{"formula": "La5RhSe4", "sg": "I4/mmm", "xc": "r2SCAN+rVV10", "unscreened free-carrier plasma energy ħω_p [eV]": 3.02, "minimum unscreened plasma energy over polarizations [eV]": 2.03, "lowest plasmon energy ħω_pl [eV]": 11.35, "solar absorptance at zero transmittance [%]": 56, "T_lum (film thickness 10 nm) [%]": 64, "spectral width of the indefinite-permittivity range [eV]": 0.00}
{"formula": "monoclinic C16H16", "sg": "P21/c", "xc": "r2SCAN+rVV10", "effective mass of holes in the a direction [m0]": 0.84, "effective mass of holes in the b direction [m0]": 5.4, "effective mass of holes along c* [m0]": 12}
{"formula": "cubic VTi3N4", "sg": "Pm-3m", "xc": "r2SCAN", "11 component of the elastic stiffness tensor in Voigt notation [GPa]": 615, "12 component of the elastic stiffness tensor in Voigt notation [GPa]": 126, "44 component of the elastic stiffness tensor in Voigt notation [GPa]": 178}
{"formula": "PdCu2Au", "sg": "I4/mmm", "xc": "r2SCAN", "nearest-neighbour Cu–Au distance [Å]": 2.64, "nearest-neighbour Pd–Cu distance [Å]": 2.64}